| Formula | Space group | System | Method | Remark | Result | experiment |
|---|---|---|---|---|---|---|
| Cs2HfCl2I4 | C2/m | - | r²SCAN | - | crystal density 4.584 g/cm³; mean nearest-neighbour distance 2.900 angstrom; unit cell dimension a 13.44 angstrom; cell length b 8.252 angstrom; lattice parameter c 6.748 angstrom; conventional unit cell angle β 98.07 degrees | - |
| Cd5HgS5Se | P3m1 | - | r²SCAN | - | crystal density 5.320 g/cm³; mean nearest-neighbour distance 2.560 angstrom; unit cell dimension a 4.197 angstrom; lattice parameter c 20.50 angstrom; average nearest-neighbor distance at the 4-coordinate Hg site 2.619 angstrom | - |
| InMnVBr6 | P312 | - | PBEsol | - | crystal density 4.444 g/cm³; mean nearest-neighbour distance 2.608 angstrom; unit cell dimension a 6.669 angstrom; lattice parameter c 6.792 angstrom; average nearest-neighbor distance at the 2-coordinate Br site 2.574 angstrom | - |
| Y4AgAl3 | I4/mmm | - | r²SCAN | - | crystal density 4.758 g/cm³; mean nearest-neighbour distance 3.129 angstrom; unit cell dimension a 5.096 angstrom; lattice parameter c 14.63 angstrom; average nearest-neighbor distance at the 8-coordinate Y site 3.137 angstrom | - |
| TaVCr4Ga2 | I4/mmm | - | r²SCAN | doubtful | crystal density 8.546 g/cm³; mean nearest-neighbour distance 2.636 angstrom; unit cell dimension a 5.967 angstrom; lattice parameter c 6.323 angstrom; average nearest-neighbor distance at the 14-coordinate Cr site 2.810 angstrom | - |
| BaSrTlTaO6 | F-43m | - | r²SCAN | - | crystal density 7.993 g/cm³; mean nearest-neighbour distance 2.196 angstrom; unit cell dimension a 8.373 angstrom; mean bond length at the Sr site for 12-fold coordination 2.963 angstrom; mean bond length at the Ba site for 12-fold coordination 2.963 angstrom | - |
| Ta2TiN3 | P-62c | - | r²SCAN | - | crystal density 11.34 g/cm³; mean nearest-neighbour distance 2.064 angstrom; unit cell dimension a 5.161 angstrom; lattice parameter c 5.734 angstrom; average nearest-neighbor distance at the 6-coordinate Ti site 2.141 angstrom | - |
| AlGa3P3As | R3m | - | r²SCAN | - | crystal density 4.010 g/cm³; mean nearest-neighbour distance 2.372 angstrom; unit cell dimension a 3.896 angstrom; lattice parameter c 38.19 angstrom; average nearest-neighbor distance at the 4-coordinate Al site 2.400 angstrom | - |
| K2LiAlH6 | Fm-3m | under biaxial strain of +1.6% in the (001) plane | r²SCAN | - | crystal density 1.638 g/cm³; mean nearest-neighbour distance 2.003 angstrom; shortest center-to-vertex distance in the Li coordination polyhedron 2.064 angstrom; longest Li–X distance (X = first-shell neighbor) 2.170 angstrom; out-of-plane strain ε_⊥ for the (001) orientation -1.282 % | unstrained K2LiAlH6 (R-3m): density 1.571 g/cm³ |
| SrP | P-6m2 | - | r²SCAN | - | crystal density 3.416 g/cm³; mean nearest-neighbour distance 2.744 angstrom; unit cell dimension a 4.762 angstrom; lattice parameter c 5.871 angstrom; average nearest-neighbor distance at the 6-coordinate Sr site 3.127 angstrom | - |
| SnGe2SiS8 | P-4 | - | PBEsol | - | crystal density 3.156 g/cm³; mean nearest-neighbour distance 2.204 angstrom; unit cell dimension a 5.603 angstrom; lattice parameter c 9.195 angstrom; average nearest-neighbor distance at the 2-coordinate S site 2.255 angstrom | - |
| ZrNbGa4 | F-43m | - | r²SCAN | - | crystal density 7.929 g/cm³; mean nearest-neighbour distance 2.725 angstrom; unit cell dimension a 7.293 angstrom; mean bond length at the Ga site for 6-fold coordination 2.578 angstrom | - |
| LiAgMgSiSe3Te | P1 | - | HSE06 | - | crystal density 4.273 g/cm³; mean nearest-neighbour distance 2.430 angstrom; unit cell dimension a 5.841 angstrom; cell length b 5.863 angstrom; lattice parameter c 7.267 angstrom; average nearest-neighbor distance at the 4-coordinate Mg site 2.671 angstrom | - |
| Sc7GaN8 | P4/mmm | - | HSE06 | - | crystal density 4.641 g/cm³; mean nearest-neighbour distance 2.195 angstrom; unit cell dimension a 3.161 angstrom; lattice parameter c 17.78 angstrom; average nearest-neighbor distance at the 6-coordinate Ga site 2.201 angstrom | - |
| AgBSe2 | Cc | under 8 GPa | r²SCAN | - | crystal density 6.702 g/cm³; mean nearest-neighbour distance 2.143 angstrom; shortest center-to-vertex distance in the Ag coordination polyhedron 2.639 angstrom; longest Ag–X distance (X = first-shell neighbor) 2.734 angstrom; volume change -26.48 % | - |
| HfPtS2 | R-3m | - | r²SCAN | - | crystal density 8.982 g/cm³; mean nearest-neighbour distance 2.323 angstrom; unit cell dimension a 3.526 angstrom; lattice parameter c 22.54 angstrom; average nearest-neighbor distance at the 2-coordinate Pt site 2.253 angstrom | - |
| Ti5TaN6 | P-3m1 | - | r²SCAN | - | crystal density 7.210 g/cm³; mean nearest-neighbour distance 2.125 angstrom; unit cell dimension a 3.007 angstrom; lattice parameter c 14.84 angstrom; average nearest-neighbor distance at the 6-coordinate Ta site 2.182 angstrom | - |
| VNb | Fd-3m | - | PBEsol | - | crystal density 7.811 g/cm³; mean nearest-neighbour distance 2.708 angstrom; unit cell dimension a 6.254 angstrom; average nearest-neighbor distance at the 8-coordinate V site 2.708 angstrom | - |
| In2Al2PSb3 | Pmm2 | - | HSE06 | - | crystal density 4.786 g/cm³; mean nearest-neighbour distance 2.584 angstrom; unit cell dimension a 4.383 angstrom; cell length b 8.720 angstrom; lattice parameter c 6.172 angstrom; mean bond length at the Sb site for 4-fold coordination 2.737 angstrom | - |
| Ni2CuSn | I4/mmm | - | r²SCAN | - | crystal density 9.620 g/cm³; mean nearest-neighbour distance 2.595 angstrom; unit cell dimension a 3.862 angstrom; lattice parameter c 6.935 angstrom; average nearest-neighbor distance at the 12-coordinate Sn site 2.640 angstrom | - |
| Li3Sc3Ag3Al2Ga | Imm2 | - | r²SCAN | - | crystal density 4.993 g/cm³; mean nearest-neighbour distance 2.770 angstrom; unit cell dimension a 4.555 angstrom; cell length b 13.67 angstrom; lattice parameter c 6.443 angstrom; mean bond length at the Al site for 8-fold coordination 2.789 angstrom | - |
| Be2ZnSe2Te | I-4m2 | - | r²SCAN | - | crystal density 4.910 g/cm³; mean nearest-neighbour distance 2.335 angstrom; unit cell dimension a 3.882 angstrom; lattice parameter c 16.56 angstrom; average nearest-neighbor distance at the 4-coordinate Be site 2.355 angstrom | - |
| In2SSe2 | C2/m | - | r²SCAN | - | crystal density 5.447 g/cm³; mean nearest-neighbour distance 2.640 angstrom; unit cell dimension a 6.713 angstrom; cell length b 11.92 angstrom; lattice parameter c 6.711 angstrom; conventional unit cell angle β 107.6 degrees | - |
| ZrCdCu | P-6m2 | - | r²SCAN | - | crystal density 8.269 g/cm³; mean nearest-neighbour distance 2.746 angstrom; unit cell dimension a 4.615 angstrom; lattice parameter c 2.909 angstrom; average nearest-neighbor distance at the 11-coordinate Cd site 2.911 angstrom | - |